ZnIr2Sn2 (P-3m1), (10-11) surface, 12.4 Å film by r2SCAN+rVV10 => DOS within ~0.2 eV of E_F 0.404 states/eV per atom
Ba₂In₃Bi₂ (1 0 0) surface (C2/m), 11.5 Å film by r2SCAN => DOS within ~0.2 eV of E_F 0.497 states/eV per atom
Mg₃Au₂Ag₂ (R3̄m) by HSE06 => DOS within ~0.2 eV of E_F 0.252 states/eV per atom
MgSc₃Au₂ (P4/mmm) by r2SCAN+SOC => DOS within ~0.2 eV of E_F 0.758 states/eV per atom
Ir₄Zn₅ (I4/mmm) by PBEsol => DOS within ~0.2 eV of E_F 0.610 states/eV per atom, polycrystalline shear modulus in the Voigt-Reuss-Hill approximation 73.64 GPa, Hill-averaged Young's modulus 197.3 GPa, elastic stiffness c11 341.8 GPa, elastic stiffness c12 114.2 GPa, elastic stiffness c13 156.2 GPa
CsCo₂P₂ (I4/mmm) by PBEsol => DOS within ~0.2 eV of E_F 0.436 states/eV per atom
Ga3Bi (P63/mmc), (10-10) surface, 11.4 Å film by PBEsol (remark: doubtful) => DOS within ~0.2 eV of E_F 0.289 states/eV per atom
YPt2Ga (P63/mmc) by PBEsol => DOS within ~0.2 eV of E_F 0.498 states/eV per atom, polycrystalline shear modulus in the Voigt-Reuss-Hill approximation 48.02 GPa, Hill-averaged Young's modulus 129.8 GPa, elastic stiffness c11 215.9 GPa, elastic stiffness c12 144.5 GPa, elastic stiffness c13 97.69 GPa
La₆RhCo₂ (101̄0) surface (P3̄1m), 12.1 Å film by PBEsol => DOS within ~0.2 eV of E_F 1.063 states/eV per atom
FeIr₂Pt (I4̄m2) by HISS => DOS within ~0.2 eV of E_F 0.315 states/eV per atom, spin polarisation in the vicinity of the Fermi level 0.14 %, largest on-site spin moment 3.665 μB
MgRhIn₂ (0 0 1) surface (Cmcm), 12.6 Å film by PBEsol => DOS within ~0.2 eV of E_F 0.542 states/eV per atom
RhSb₃S₈ (R3̄m), 2D sheet, 1 layer by HSE06+D3(BJ) => DOS within ~0.2 eV of E_F 0.310 states/eV per atom
Pt3Sn4 (C2/m), (001) surface, 10.8 Å film by optB88-vdW => DOS within ~0.2 eV of E_F 0.514 states/eV per atom
CaVGe₃ (101̄0) surface (P6₃/mmc), 5.3 Å film by LDA (remark: doubtful) => DOS within ~0.2 eV of E_F 0.497 states/eV per atom
La₃RhIn₃Sn₂ (101̄0) surface (P6̄2m), 13.3 Å film by HSE06 => DOS within ~0.2 eV of E_F 0.397 states/eV per atom
Ti2VCN2 (I4/mmm), (001) surface, 12.7 Å film by LDA => DOS within ~0.2 eV of E_F 0.448 states/eV per atom
SrCuGaSi2 (I-4m2), (100) surface, 6.4 Å film by HSE06 => DOS within ~0.2 eV of E_F 0.237 states/eV per atom
CaLaCo4Ge4 (P4/mmm), (101) surface, 14.8 Å film by r2SCAN+rVV10 => DOS within ~0.2 eV of E_F 0.536 states/eV per atom
Nb2Ni (I4/mcm), (100) surface, 12.3 Å film by r2SCAN+rVV10 => DOS within ~0.2 eV of E_F 1.093 states/eV per atom
La₂GaTe (112̄0) surface (R3̄m), 4.3 Å film by r2SCAN+SOC (remark: doubtful) => DOS within ~0.2 eV of E_F 0.953 states/eV per atom
LaCuIn₂, thin (001)-oriented layer, about 11 Å thick (on the ordered crystal's own axes), with Cd for the outermost In by HSE06 => DOS within ~0.2 eV of E_F 0.561 states/eV per atom
HfZr5Ru4 (P4/mmm), (110) surface, 9.1 Å film by HSE06 => DOS within ~0.2 eV of E_F 0.515 states/eV per atom
Ti2NiAl3, (10-10) film, about 9 Å thick (on the ordered crystal's own axes), with Pt for the outermost Al by WC => DOS within ~0.2 eV of E_F 0.971 states/eV per atom, spin polarisation in the vicinity of the Fermi level -10.48 %, largest on-site spin moment 0.433 μB
Fe₃Ir (0001) surface (R3̄m), 5.1 Å film by LDA => DOS within ~0.2 eV of E_F 1.237 states/eV per atom, spin polarisation in the vicinity of the Fermi level 0.29 %, largest on-site spin moment 2.608 μB
Zr5Ru4Ni (P4/mmm) by PBEsol => DOS within ~0.2 eV of E_F 0.614 states/eV per atom, polycrystalline shear modulus in the Voigt-Reuss-Hill approximation 68.76 GPa, Hill-averaged Young's modulus 183.6 GPa, elastic stiffness c11 320.7 GPa, elastic stiffness c12 115.1 GPa, elastic stiffness c13 135.2 GPa
AuIn₈ (I4/mmm) by BEEF-vdW => DOS within ~0.2 eV of E_F 0.439 states/eV per atom
Co2PdAl3 (P4/mmm), (110) surface, 7.9 Å film by r2SCAN => DOS within ~0.2 eV of E_F 0.324 states/eV per atom, spin polarisation in the vicinity of the Fermi level -15.64 %, largest on-site spin moment 1.179 μB
MgZr₄Cu (1 1 0) surface (P4/mmm), 8.8 Å film by HSE06 (remark: doubtful: the average over energy may be far from the value at the Fermi level itself, and can even change the other way) => DOS within ~0.2 eV of E_F 0.680 states/eV per atom
YCu₂Si₂, thin (100)-oriented layer, about 8 Å thick by HSE06 => DOS within ~0.2 eV of E_F 0.301 states/eV per atom
Li₂MgIn (1 1 0) surface (Fm3̄m), 11.7 Å film by HSE06 (remark: doubtful) => DOS within ~0.2 eV of E_F 0.305 states/eV per atom
La₂PdGe₂ (0 1 0) surface (C2/m), 8.8 Å film by rev-vdW-DF2 => DOS within ~0.2 eV of E_F 0.689 states/eV per atom
RuRh4Al5 (P4/mmm), (101) surface, 11.7 Å film by PBEsol => DOS within ~0.2 eV of E_F 0.431 states/eV per atom